Simulation summary

1. CdBe7S5Se3 [P3m1]: DFT-PBEsol (remark: without LO-TO splitting) highest optical phonon frequency at Γ 635 cm⁻¹
2. BaAu2Si [Pmmn]: DFT-HSE06 (remark: without LO-TO splitting) highest optical phonon frequency at Γ 297 cm⁻¹
3. TaC [P-62m], fixed TaN cell: DFT-r2SCAN (remark: without LO-TO splitting) highest optical phonon frequency at Γ 892 cm⁻¹
4. ZnZr3 [Cmcm]: DFT-PBEsol (remark: without LO-TO splitting) highest optical phonon frequency at Γ 204 cm⁻¹